Formula, Space group, Case, Theory, Result
Sn2Ga3, R-3m, -, r2SCAN, density of states within about 0.2 eV of the Fermi level 0.418 states/eV per atom
ordered Ga0.375Al0.625P0.125As0.875, R3m, at 1.5 gigapascals, GFN1-xTB (tight binding), volume 21.9 Å³/atom
delafossite copper indium oxide, -, +1.5% shear deformation between [1-100] and [11-20], PBEsol, electron effective mass 0.50 m_e
WTiSe4, P2/m, in the HfWSe4 lattice, HSE06, density of states within about 0.2 eV of the Fermi level 0.472 states/eV per atom